Task: estimate the dielectric-dependent PBE0 result for amorphous GaTaO4 on 4H-SiC (remark: a learned potential made the glass).
Answer: calculated insulator gap 6.10 eV

Task: estimate the dielectric-dependent PBE0 result for an amorphous P2O5/GaN stack (remark: a learned potential made the glass).
Answer: calculated insulator gap 8.91 eV

Q: What does dielectric-dependent PBE0 give for an amorphous Tm0.7Si0.3O1.65/GaN stack (remark: a learned potential made the glass; 4f levels left out)?
A: The calculated insulator gap is 6.50 eV.

Q: What does dielectric-dependent PBE0 give for an amorphous Ca0.6Si0.4O1.4/GaN stack (remark: a learned potential made the glass)?
A: The calculated insulator gap is 6.78 eV.

Task: estimate the dielectric-dependent PBE0 result for amorphous Mg1O0.61N0.26 on 4H-SiC (remark: a learned potential made the glass).
Answer: calculated insulator gap 3.25 eV

Q: What does dielectric-dependent PBE0 give for an amorphous Zn0.6B0.4O1.2/4H-SiC stack (remark: a learned potential made the glass)?
A: The calculated insulator gap is 5.81 eV.

Task: estimate the dielectric-dependent PBE0 result for an amorphous Si0.8B0.2O1.63N0.18/GaN stack (remark: a learned potential made the glass).
Answer: calculated insulator gap 8.46 eV

Q: What does dielectric-dependent PBE0 give for an amorphous Ta0.8Al0.2O2.3/4H-SiC stack (remark: a learned potential made the glass)?
A: The calculated insulator gap is 5.67 eV.

Task: estimate the dielectric-dependent PBE0 result for an amorphous La0.8Zr0.2O1.6/4H-SiC stack (remark: a learned potential made the glass).
Answer: calculated insulator gap 5.47 eV

Task: estimate the dielectric-dependent PBE0 result for an amorphous Ga0.8Y0.2O1.5/GaN stack (remark: a learned potential made the glass).
Answer: calculated insulator gap 4.91 eV

Task: estimate the dielectric-dependent PBE0 result for amorphous Ho0.7Si0.3O1.65 on 4H-SiC (remark: a learned potential made the glass; 4f levels left out).
Answer: calculated insulator gap 6.37 eV

Q: What does dielectric-dependent PBE0 give for amorphous Hf2La2O7 on 4H-SiC (remark: a learned potential made the glass)?
A: The calculated insulator gap is 5.76 eV.